Calculated properties

Task: estimate the PBEsol on HSE06 geometries result for a zinc dopant on an indium site adjacent to hydrogen at an interstitial site in cubic In2O3 (charge +1, spin 1/2, on the In site with 6 O at a mean 2.19 Å, about C1 symmetry, nucleus: In with 6 O at 2.14 to 2.21 Å, 2.16 Å from the atom with the most spin) (remark: the isotropic part lacks core polarization).
Answer: ¹¹⁵In isotropic hyperfine constant -108 MHz and ¹¹⁵In anisotropic HF coupling A_aniso (A∥ = A_iso + 2A_aniso) -2.19 MHz

Task: estimate the r2SCAN+rVV10 result for the reaction Si(nPr)(OMe)3 → Si(nPr)(OMe)2* + OMe* (Si(nPr)(OMe)3 = trimethoxy(propyl)silane) on clean platinum (111) surface (surface cell area 1.07 nm²) (remark: its electronic state is in doubt).
Answer: Si–O separation at the saddle point for the bond that breaks 2.30 Å and lower bound on the saddle-point imaginary frequency 90 cm⁻¹

Q: What does GGA-PBEsol give for C_i at the bcc Mo Σ33 (-2 -13 5)/(-3 -3 2) asymmetric boundary (33.6°) (site no. 40 of 76 in order of increasing energy from a machine-learning potential, 0.72 solutes per nm²) (remark: not checked against measurements)?
A: The segregation energy E_seg, referenced to the lowest-energy site in bulk Mo (negative means segregation is favorable) is -1.05 eV.

Task: estimate the HSE06 ΔSCF on r2SCAN+rVV10 geometries result for a C atom (bonded to 2 H and 2 C) of intact adsorbed (2,4-dimethylpentadienyl)(ethylcyclopentadienyl)ruthenium on amorphous SiO2 after drying, with 1.4 free OH/nm² and exposed, strained Si centers (at a coverage of 0.69/nm²) (remark: its lab check passed, but had no case like this; one small patch, and a learned potential made the glass; the surface is metastable, as it has a lower form).
Answer: C 1s BE (vs. E_vac of the adsorbate-free surface, one-point calibration to experiment) 292.31 eV

Task: estimate the scalar-relativistic Hartree-Fock result for a free pair of neutral neon and sodium atoms (lowest-energy state found, zero impact parameter, as a function of c.m. collision energy) (remark: not checked against measurements).
Answer: classical turning point at 1 eV 1.778 Å, classical turning point at 3 eV 1.517 Å, classical turning point at 10 eV 1.260 Å, classical turning point at 30 eV 1.035 Å, classical turning point at 100 eV 0.748 Å and classical turning point at 300 eV 0.4975 Å

Q: What does r²SCAN give for a nitrogen dopant on an oxygen site in InGaZnO4 (P2/m) (with an ordered cation distribution, O site with local environment 2 Ga + 2 Zn, mean neighbour distance 1.99 Å, net spin moment 2 μB when the charge is +1 and 1 μB when it is 0, in a metastable geometry when it is 0) (remark: one charge is never the lowest (negative U); from an extrapolated curve; such barriers missed their lab check, and real ones can be far lower)?
A: The Marcus electron-capture barrier, q = +1 is 0.51 eV, the classical thermal barrier for hole capture from the 1D configuration-coordinate model, starting charge state 0 is 0.07 eV and the Marcus barrier for valence-band hole capture by the 0 charge state is 0.07 eV.

Task: estimate the HSE result for a Ga vacancy near the interface of Al2O3 on GaN(0001) (depth 3.4 Å in GaN, interface 1 = Ga-polar (0001) GaN meeting Al2O3, 4 N nearest neighbours) (remark: one site in one model).
Answer: spin-only total magnetic moment of the supercell, charge state -2 1 μB, shortest distance between N atoms on opposite sides of the vacancy, charge state -2 3.45 Å and Hirshfeld spin moment of the N atom carrying the most spin, charge state -2 0.74 μB

Q: What does rev-vdW-DF2//r2SCAN+rVV10 give for the reaction Al (adatom) + In (top layer) → Al (top layer) + In (adatom) (an adatom's exchange into the top layer) on clean (110)-oriented InP surface (1.47 nm² supercell) (remark: not checked against measurements; its electronic state is in doubt)?
A: The barrier height is 0.75 eV and the reverse activation barrier with an intermediate as starting state is 1.69 eV.

Task: estimate the DD-PBE0 on HSE06 geometries result for an aluminum-site vacancy in α-Al2O3 (charge +2, spin 3/2, about C1 symmetry, nucleus: O with 4 Al at 1.86 to 2.06 Å, 2.29 Å from the atom with the most spin) (remark: a lower, rearranged state exists; the state is in doubt).
Answer: isotropic hyperfine interaction with the oxygen-17 nucleus -12.2 MHz, axial component of the ¹⁷O hyperfine tensor, (A∥ − A_iso)/2 -7.82 MHz, eQV_zz/h at the ¹⁷O nucleus 3.33 MHz and Voronoi spin population of the atom 0.132 electrons

Q: What does harmonic transition-state theory on r2SCAN+rVV10//rev-vdW-DF2 give for the reaction Mo(OH)* → MoO* + H* on Mo/N-terminated β-Mo2N(001) (remark: the same calculation in rev-vdW-DF2 missed its lab check on barriers)?
A: The log10(kf/s⁻¹) at 200 °C is 0.4, the log10(kf/s⁻¹) at 300 °C is 2.3, the log10(kf/s⁻¹) at 400 °C is 3.6 and the log10 of the reverse rate coefficient in s⁻¹ per surface site at 300 °C, for unit coverages of the reacting species is -0.7.

Q: What does GGA-PBEsol give for (Gd, H) co-doped rutile TiO2 (1 Ti-site Gd and 1 interstitial H in 8 f.u.) (minimum-energy configuration among those tried, relaxed to σ = 0, SG P1, ideal rutile axes a ≤ b, one domain, 0 K, constant strain) (remark: the same calculation in r2SCAN+rVV10 missed its lab check; the cell is polar, so this may be a frozen ferroelectric's response; undoped rutile TiO2 comes out much too soft)?
A: The large-signal εr (E ∥ c, ±1 MV/cm) is 69.9, the P_ind (1 MV/cm, c axis, stiffer polarity) is 5.94 μC/cm², the Wst at 1 MV/cm (along c, stiffer sense) is 2.91 J/cm³, the polarization change ΔP from 0 to 1 MV/cm along the softer of the ±c directions is 6.27 μC/cm² and the ESD at 1 MV/cm (along c, softer polarity) is 3.15 J/cm³.

Q: What does HSE06 (relaxed in HSE06) give for missing oxygen atom in amorphous In-Ga-Zn oxide with In, Ga and Zn in the atomic ratio 5:1:3 (mean over sites, Fermi level at the conduction band minimum, against ½O2) (remark: a learned potential made the glass; not checked against measurements)?
A: The formation energy at charge +2 is 2.62 eV.

Q: What does harmonic transition-state theory on r2SCAN+rVV10//rev-vdW-DF2 give for the elementary step CH3CH2CH2C* + * → CH3CH2CHC* + H* on Ni(111) (remark: the same calculation in rev-vdW-DF2 missed its lab check on barriers)?
A: The log10(kf/s⁻¹) at 200 °C is 6.9, the log10(kf/s⁻¹) at 300 °C is 8.0, the log10(kf/s⁻¹) at 400 °C is 8.7 and the log10 of the reverse rate coefficient in s⁻¹ per surface site at 300 °C, for unit coverages of the reacting species is 6.8.

Task: estimate the HISS result for gold at an interstitial site in β-Si3N4 (P6_3/m) (total magnetic moment 1 μB for q = 0 and 0 μB for q = -1) (remark: such values missed their lab check).
Answer: ΔE_rel at q = 0, initial geometry q = -1 0.89 eV, dimensionless Huang–Rhys coupling constant S for the defect relaxing in charge state 0 from its charge -1 geometry 13, effective phonon energy ħΩ in charge state 0, along the 0/-1 configuration coordinate 62 meV, ΔE_rel at q = -1, initial geometry q = 0 0.90 eV, dimensionless Huang–Rhys coupling constant S for the defect relaxing in charge state -1 from its charge 0 geometry 13 and effective phonon energy ħΩ in charge state -1, along the 0/-1 configuration coordinate 62 meV

Task: estimate the r²SCAN result for O vacancy with added N near the amorphous Al2O3/amorphous InGaZnO4 interface (5.1 Å into the a-Al2O3 from interface 2) (remark: one site in one model; includes a wider rearrangement of the stack; the same calculation in HSE06 missed its lab check).
Answer: (+2/+1) charge transition level above the VBM of amorphous InGaZnO4 1.22 eV, (+2/0) charge transition level above the VBM of amorphous InGaZnO4 1.17 eV and (+1/0) charge transition level above the VBM of amorphous InGaZnO4 1.12 eV

Q: What does r2SCAN+rVV10 give for non-polar orthorhombic (Pbcn) HfO2 (clamped to the polar phase's (101) plane at +2% biaxial strain, in its own lowest orientation) (remark: not checked against measurements)?
A: The total energy relative to the ferroelectric orthorhombic (Pca2_1) film is 50.6 meV per formula unit.

Task: estimate the HSE06-D3(BJ)//r2SCAN+rVV10 result for the reaction Hf(CH3COO)3* + CH3COOH(g) → Hf(CH3COO)4* + H* (on O) at a top Hf atom (originally bonded to 6 O) on bare m-HfO2(-111) surface (1.31 nm² supercell) (remark: not checked against measurements; a state may be metastable; crowded by its periodic images; the last uptake includes an O atom's return to its site).
Answer: reaction energy for uptake of the ligand -0.54 eV

Q: What does HSE06 ΔSCF on r2SCAN geometries give for a nitrogen dopant on an oxygen site adjacent to a zinc interstitial in wurtzite ZnO (P6_3mc) (charge +1, atom: O with 5 Zn at 2.01 to 2.32 Å, 2.3 Å from the defect) (remark: such values missed their lab check)?
A: The O 1s core-level shift (CLS) referenced to the ideal bulk crystal is 0.63 eV.

Q: What does rev-vdW-DF2 give for cyclo[CCCH2CH2CHCHCH2CH]* on Rh(211)?
A: The shortest interfacial C–Rh bond, adsorbate C to surface Rh is 2.02 Å and the maximum C-C bond length within the adsorbate is 1.54 Å.

Q: What does r²SCAN give for an O atom (neighbours Ga at 1.89 Å (which has 3 O), Zn at 1.95 Å (4 O), Zn at 1.98 Å (3 O), Zn at 2.24 Å (5 O); 2.9 Å from the defect) at an O vacancy (charge +1; the missing O was bonded to 2 Ga and 2 Zn; nearest metals Ga at 1.8 Å, Zn at 2.2 Å, Zn at 2.4 Å, Ga at 3.0 Å and Zn at 3.1 Å) in amorphous indium gallium zinc oxide with an atomic ratio of In:Ga:Zn = 1:3:6 (remark: a learned potential made the glass; it may ionize in a larger cell; this form is never the stable one in HSE06)?
A: The integrated s spin density within the atom's PAW sphere is 0.009 electrons and the np↑ − np↓ within the atomic PAW sphere is 0.065 electrons.

Task: estimate the r²SCAN result for Mg2Ga (P-62c) (relaxed using the r2SCAN functional).
Answer: G/A (ballistic) across (0001) 0.432 ×10¹⁵ S/m², G/A (ballistic) across (10-10) 0.304 ×10¹⁵ S/m², G/A (ballistic) across (11-20) 0.303 ×10¹⁵ S/m² and G/A (ballistic) across (10-11) 0.395 ×10¹⁵ S/m²

Q: What does r²SCAN give for an O atom (bonded to 3 In; 3.94 Å from the defect) at interstitial H (charge +1; as a hydroxyl; nearest metals Ga at 2.5 Å, Ga at 2.5 Å, Ga at 2.7 Å, Ga at 2.8 Å and Ga at 3.1 Å) in amorphous In-Ga mixed oxide with a molar In-to-Ga ratio of 1:5 (remark: such values missed their lab check; a learned potential made the glass)?
A: The C_Q (e²qQ/h) of ¹⁷O is 5.69 MHz and the EFG asymmetry parameter η is 0.42.

Task: estimate the r2SCAN+rVV10 result for w-AlN with Be at 18.8% of the metal sites and charge-balancing vacancies at 6.25% of the N sites (fully relaxed, single Al39Be9N45 SQS) (remark: not checked against measurements).
Answer: cell parameter a 3.086 Å and cell length c 4.907 Å

Q: What does r2SCAN-D4//ωB97X-D3(BJ) give for the homogeneous gas reaction in which TiF4 and Al(CH3)2Cl swap ligands to yield TiClF3 and Al(CH3)2F (remark: not checked against measurements)?
A: The reaction enthalpy ΔHr (298 K) is 3.9 kJ mol⁻¹.